Q: What does r²SCAN give for a (213̄0)-oriented surface of Sc-Al compound Sc₂Al in P6₃/mmc?
A: The work function is 3.7 eV.

Q: What does r²SCAN give for a (101̄0)-oriented surface of iron cobalt germanide Fe₃Co₄Ge₂ in P3̄m1?
A: The work function is 4.5 eV.

Task: estimate the r²SCAN result for a (010)-oriented surface of scandium nickel germanide Sc₂Ni₃Ge₅ in Cmc2₁ (spin-paired calculation).
Answer: work function 4.3 eV

Task: estimate the r²SCAN result for a (112̄0)-oriented surface of manganese aluminum silicide MnAl₂Si in P6₃/mmc.
Answer: work function 4.4 eV

Task: estimate the r²SCAN result for a (103)-oriented surface of V-Mn-Os compound V₅Mn₄Os in P4/mmm.
Answer: work function 4.1 eV

Q: What does r²SCAN give for a (201)-oriented surface of Li-Pt-Zn compound LiPtZn₃ in P2₁3?
A: The work function is 3.7 eV.

Task: estimate the r²SCAN result for a (114)-oriented surface of Ta-Ir-Zn compound TaIr₂Zn in I4/mmm.
Answer: work function 4.3 eV

Q: What does r²SCAN give for Cu3Ti-type Cu₃Sn(001)?
A: The work function is 4.6 eV.

Q: What does r²SCAN give for the (10-1) surface of Mn4Al11 in P-1?
A: The work function is 4.2 eV.

Task: estimate the GGA-PBEsol result for the (010) surface of TaB in Cmcm.
Answer: work function 4.9 eV
Experimentally, TaB (Cmcm) has a work function of 2.9 eV.

Task: estimate the r²SCAN result for a (011)-oriented surface of calcium palladium germanide Ca₂Pd₄Ge₃ in Cmce.
Answer: work function 3.7 eV

Q: What does r²SCAN give for a (101)-oriented surface of scandium molybdenum oxide ScMo₂O₆ in P4₂/mnm?
A: The work function is 5.3 eV.